Calculated properties

rev-vdW-DF2//r²SCAN+rVV10 gives the reaction Zr(acac)2* + 2 F* → Zr vacancy + ZrF2(acac)2(g) at a top Zr atom (originally bonded to 6 F) on amorphous ZrF4 (a-ZrF4) (1.39 nm^2 surface supercell) (remark: not checked against measurements; a state may be metastable; crowded by its periodic images; one site of one small amorphous model) an E_des(etch product) of 2.96 eV.